{"formula": "Ru thermal ALD on Ru(10-11) with RuO4 as the precursor and N2H4 as the co-reactant", "case": "doses: 10 Pa for 2 s then 100 Pa for 10 s, with 5 s purges", "xc": "a mean-field microkinetic model on RPBE//rev-vdW-DF2 (worse than guessing on published processes)", "remark": "this model missed its lab check; no growth of Ru; that may be false, as this functional puts deposition too far uphill", "net GPC (Ru, 100 °C) [atoms/nm²]": 0.00, "net GPC (Ru, 300 °C) [atoms/nm²]": 0.00}